When TiV₂PtN [P4/mmm, no. 123] is calculated with DFT-r2SCAN, the V_zz at the Ti nucleus is -5.93 ×10²¹ V/m², the (V_xx − V_yy)/V_zz at the Ti site is 0.09, the absolute value of the nuclear quadrupole coupling constant of titanium is 35.4 MHz, the highest Ti NQR frequency is 7.58 MHz, the V_zz at the V nucleus is -6.16 ×10²¹ V/m² and the (V_xx − V_yy)/V_zz at the V site is 0.06.
We ran DFT-r2SCAN on BaPdO₃ [P6₃/mmc, no. 194] and found that its electron effective mass for density of states calculations is 4.1 m_e, its effective density of states at the conduction band edge at 300 K is 2.1e+20 cm⁻³, its energy distance from the lowest conduction band to the next is 0.01 eV, its hole effective mass m_h* is 3.6 m_e, its m_dh* is 11 m_e and its valence band effective density of states N_v at 300 K is 9.6e+20 cm⁻³.
We ran r2SCAN shifted to the HSE06 gap on Cs₂ZnZr₂F₁₂·6H₂O [P2₁/c, no. 14] and found that its refractive index n for 589 nm light polarised at 44° to the c axis is 1.47, its n (E ∥ b, λ = 589 nm) is 1.48 and its refractive index at 589 nm for light polarized at 18° to a is 1.49.
When Na3Sc3USe8 [R-3m] is calculated with r2SCAN+rVV10 shifted to the HSE06 gap, the long-wavelength refractive index is 2.44, the optical dielectric constant is 5.94, the index of refraction at 589 nm is 2.71, the birefringence Δn at long wavelengths is 0.256, the birefringence at 589 nm is 0.563 and the threshold energy for direct absorption of 1 per micrometer is 2.15 eV.
We ran DFT-HSE06 on SrCeS₃ [Pnma, no. 62] and found that its calculated minimum direct band gap is 1.62 eV and its calculated energy gap including spin-orbit interaction is 1.46 eV.
We ran r2SCAN+rVV10 on Tl₃Pu₂HfS₆ [C2/m, no. 12] and found that its total DOS at the Fermi energy calculated with SOC is 0.51 per eV per atom.
We ran r2SCAN+rVV10 shifted to the HSE06 gap on K3BSe3 [C2/c] and found that its principal refractive index at 589 nm (axis nearly normal to the ab plane) is 1.84, its n (E ∥ b, λ = 589 nm) is 2.09 and its refractive index at 589 nm for light polarized at 3° to a is 2.11.
We ran DFT-r2SCAN on Sc₅Mg₄Ti [P4/mmm, no. 123] and found that its average Bader volume per Sc atom is 18.3 Å3, its average Bader volume per Mg atom is 26.0 Å3 and its average Bader volume per Ti atom is 33.2 Å3.
When Lu₁₃Ni₆In [R3̄m, no. 166] is calculated with DFT-r2SCAN, the plasma frequency ω_p is 1.46 eV, the Fermi-surface rms average of v_F is 1.41 ×10⁵ m/s, the ρ_0 × λ is 36.6 ×10⁻¹⁶ Ω m², the min. plasma freq. is 1.44 eV, the max. plasma freq. is 1.51 eV and the resistivity × MFP along the best axis is 34.8 ×10⁻¹⁶ Ω m².
When Sr₅Ta₄O₁₅ [P3̄m1, no. 164] is calculated with DFT-r2SCAN, the bulk elastic modulus is 137 GPa.
We ran DFT-r2SCAN on CaY₄Se₅ [R3̄m, no. 166] and found that its average Bader volume per Ca atom is 13.7 Å3, its average Bader volume per Y atom is 16.3 Å3 and its average Bader volume per Se atom is 32.8 Å3.
We ran r2SCAN shifted to the HSE06 gap+SOC on Pb₄AtBr₇ [P3m1, no. 156] and found that its refractive index at 589 nm (E ⊥ c) is 2.74 and its refractive index n_c at 589 nm is 2.49.
We ran DFT-r2SCAN on Sc₈Ge₃BiTe₄ [R3̄m, no. 166] and found that its wavelength of the dip in reflectivity is 520 nm and its reflectance at the dip is 37 %.
We ran r2SCAN+rVV10 on ordered BaSe₀.₂₅S₀.₇₅ [P2/m, no. 10] and found that its Ba 5p orbital occupancy per atom is 6.0, its mean energy of the filled barium 5p states measured from the valence band edge is -12.21 eV, its Se 4p orbital occupancy per atom is 5.4, its mean energy of the filled selenium 4p states measured from the valence band edge is -1.14 eV, its S 3p orbital occupancy per atom is 5.5 and its mean energy of the filled sulfur 3p states measured from the valence band edge is -1.30 eV.
When Y₃Cu₂Al₇ [R3̄m, no. 166] is calculated with DFT-r2SCAN, the L* value is 81, the a* is 0.00, the CIELAB b* is 0.00 and the C* is 0.00.
When RaPb₄Se₅ [Immm, no. 71] is calculated with r2SCAN+rVV10, the hole effective mass along [010] is 0.25 m_e, the hole eff. mass (c direction) is 0.37 m_e and the effective mass of holes in the a direction is 0.46 m_e.